First-principles data

HoNb4Se8 (P63/mmc)
functional: r2SCAN+rVV10
volume: 22.7 A^3/atom

CuHg2GaS4 (I-42m), (101) facet
functional: r²SCAN
surface energy: 0.33 J m⁻²